formula & space group & system & functional & result \\
\hline
GaAlInBP$_{4}$ & #6 & - & LDA & ΔH$_{mix}$ relative to GaAl$_{2}$BP$_{4}$ (Amm2) and GaIn$_{2}$BP$_{4}$ (Amm2) 11.86 meV/atom \\
Au2In7Sn & P1 & - & HSE06 & V/N 25.1 Å³/atom \\
Ti2Cr & Cmcm & +2.4% uniaxial strain along [010], other dimensions held & r²SCAN & mean nearest-neighbour (NN) spacing 2.483 Å; minimum distance from Ti to its nearest neighbors 2.481 Å; largest Ti–ligand distance in the first coordination shell 3.068 Å \\
Pt$_{6}$Ge$_{2}$Si & #189 & - & HSE06 & mean density of states in a window of roughly ±0.2 eV centred on E$_{F}$ 0.159 states/eV per atom \\